Computed values

orthorhombic Sn₂Pb₂MgS₅ (space group Imm2), using the MgPb₂Sn₂Se₅ cell parameters / r²SCAN (remark: doubtful: the cells may differ in a second way, such as a distortion that only some of them made, so their differences needn't come from the stated change; without LO-TO splitting) / highest Γ-point phonon frequency: 254 1/cm
LaAg2Al2 (space group I4/mmm) / HSE06 (remark: without LO-TO splitting) / highest Γ-point phonon frequency: 339 1/cm